DFT results

Within DFT (PBEsol), the band of the antisymmetric Si-C stretch of CH3 bonded to Si (mixed with the rock of CH3 bonded to Si; 2 modes per cell) at the reacting site after the step Si-H* + SiMe3(NMe2) → Si-SiMe3* + HNMe2 on H-passivated Si(110) surface with one H bonded to each top-layer Si (1.3 nm² supercell) (remark: the product may have lower forms) is found to have an average length of the stretching bonds of 1.878 Å.
Within rev-vdW-DF2, the band of the antisymmetric N-C stretch of CH3 bonded to N (mixed with the rock of CH3 bonded to N; one mode per cell) at the reacting site before the step O-H* + (O)2Hf(C5H5)(NMe2)* → (O)3Hf(C5H5)* + HNMe2 (earlier: HfCp(NMe2)3 binds at O-H and loses NMe2 as HNMe2, then the grafted group loses NMe2 as HNMe2 to another O-H) on a-SiO₂ with 4.1 surface OH sites per nm² (1.5 nm² supercell) (remark: one small patch, and a learned potential made the glass) is found to have an average length of the stretching bonds of 1.459 Å.
The band of the antisymmetric C-H stretch of CH3 bonded to N (the highest in wavenumber of 3 such; 2 modes per cell) at the reacting site after the step N-H* + Hf(NMe2)4 → N-Hf(NMe2)3* + HNMe2 on amorphous Si₃N₄ with 4.3 NH₂/nm² and 4.3 NH/nm² (1.2 nm² supercell) was studied in DFT (PBEsol) (remark: one small patch, and a learned potential made the glass; the product may have lower forms), where its average length of the stretching bonds equals 1.103 Å.
The band of the symmetric Mo-O stretch of O bonded to Hf and Mo (one mode per cell) at the reacting site after the step O-H* + MoO2Cl2 → O-MoO2Cl* + HCl on hydroxylated m-HfO₂(-111) with 2.3 terminal and 2.3 bridging OH groups per nm² (1.3 nm² supercell) was studied in r2SCAN+rVV10 (remark: the product may have lower forms), where its average length of the stretching bonds equals 1.762 Å and its Cartesian force constant of the bonded pair projected onto the bond axis equals 33.3 eV/Å².